[r2SCAN] HfN (P6₃/mmc): ΔEf = -1.92 eV/atom [observed: HfN (B1, Fm-3m): formation enthalpy = -88.2 kcal/mol, or -1.91 eV/atom (298 K)]
[r2SCAN] Y₃InC (Pm3̄m): ΔEf = -0.69 eV/atom
[r2SCAN] RhPS (P2₁3): static dielectric constant κ = 18.3
[r2SCAN+D4] Hg₂CdBr₂F₄ (P3̄m1): net magnetic moment μ = 0.00 μ_B/atom
[r2SCAN+rVV10] Tl₂CuNbTe₄ (C2): ΔEf = -0.33 eV/atom
[an independent-particle absorption spectrum (r2SCAN+rVV10, shifted to HSE06's gap)] Y₆NiI₁₀ (P1̄): Δn at 589 nm = 0.333, refractive index at a wavelength of 589 nm = 2.15, theoretical optical absorption edge minus bandgap = 0.13 eV
[r2SCAN] Na2B3C3 (P-62m): mass density = 2.27 g/cm³, decomposition energy ΔEd (compound minus competing phases) = 102 meV per atom, E_coh per atom = 5.50 eV/atom, total DOS at the Fermi energy = 0.23 per eV per atom
[linear response in PBEsol] BaMgSiH (P4/nmm): electron-phonon interaction constant λ = 0.48